{"formula": "Mn2CrTeS2 (130)", "sg": "Ibam", "xc": "DFT-r2SCAN", "γ_surf [J m⁻²]": 0.58}
{"formula": "Li5GaS4 (100)", "sg": "P-42m", "case": "another cut", "xc": "DFT-r2SCAN", "remark": "may be polar", "γ_surf [J m⁻²]": 1.65}
{"formula": "full-Heusler Mn2TiAl (210)", "xc": "DFT-r2SCAN", "γ_surf [J m⁻²]": 1.91}
{"formula": "Zn3RuO4", "sg": "I4/mmm", "case": "(112) surface", "xc": "DFT-r2SCAN", "γ_surf [J m⁻²]": 1.15}
{"formula": "CsRbAg2(NO3)2F2 (11-23)", "sg": "P-6m2", "xc": "DFT-r2SCAN", "γ_surf [J m⁻²]": 0.25}
{"formula": "Sr7Sc6TiO18 (11-20)", "sg": "R-3", "xc": "DFT-r2SCAN", "γ_surf [J m⁻²]": 1.17}
{"formula": "ZrMn2Fe6 (107)", "sg": "I41/amd", "xc": "DFT-r2SCAN", "γ_surf [J m⁻²]": 2.05}
{"formula": "La2Re2O7", "sg": "Fd-3m", "case": "(111) surface", "xc": "DFT-r2SCAN", "remark": "may be polar", "γ_surf [J m⁻²]": 1.18}
{"formula": "Y2Fe3RhGe4 (011)", "sg": "Ibam", "xc": "DFT-r2SCAN", "γ_surf [J m⁻²]": 1.40}
{"formula": "Ca3LaCo4N4 (001)", "sg": "P-42m", "xc": "DFT-r2SCAN", "γ_surf [J m⁻²]": 1.35}
{"formula": "CaPd4Si2 (311)", "sg": "P42/mnm", "xc": "DFT-r2SCAN", "γ_surf [J m⁻²]": 1.38}
{"formula": "RuCuZn2", "sg": "I4/mmm", "case": "(114) surface", "xc": "DFT-r2SCAN", "γ_surf [J m⁻²]": 1.66}
{"formula": "Hf2Nb2Mn6GaAl (10-12)", "sg": "P3m1", "xc": "DFT-r2SCAN", "γ_surf [J m⁻²]": 2.32}
{"formula": "AgMn4AsTe3 (013)", "sg": "Pmm2", "xc": "r2SCAN+rVV10", "γ_surf [J m⁻²]": 0.48}
{"formula": "Mn6RhAl (001)", "sg": "Amm2", "xc": "DFT-r2SCAN", "γ_surf [J m⁻²]": 1.63}
{"formula": "Si4SO10 (001)", "sg": "C2", "xc": "r2SCAN+rVV10", "γ_surf [J m⁻²]": 0.09}
{"formula": "α-MnMoO4-type CrVO4", "sg": "C2/m", "case": "(110) surface", "xc": "r2SCAN+U", "γ_surf [J m⁻²]": 0.66}
{"formula": "NaSrP (10-11)", "sg": "P-62m", "xc": "DFT-r2SCAN", "γ_surf [J m⁻²]": 0.70}
{"formula": "Mo4Fe4GeSi3 (001)", "sg": "Pmn21", "xc": "DFT-r2SCAN", "γ_surf [J m⁻²]": 2.58}
{"formula": "Ag2Al2Te3S (11-1)", "sg": "C2", "xc": "r2SCAN+rVV10", "γ_surf [J m⁻²]": 0.46}
{"formula": "Mn4GaGe (0001)", "sg": "P-6m2", "xc": "DFT-r2SCAN", "γ_surf [J m⁻²]": 1.34}
{"formula": "Fe5Ir7 (201)", "sg": "Cmmm", "xc": "DFT-r2SCAN", "γ_surf [J m⁻²]": 2.24}
{"formula": "Sc4O5", "sg": "I4/m", "case": "(101) surface", "xc": "DFT-r2SCAN", "γ_surf [J m⁻²]": 1.50}
{"formula": "TiCo2As (331)", "sg": "Fm-3m", "xc": "DFT-r2SCAN", "γ_surf [J m⁻²]": 1.27}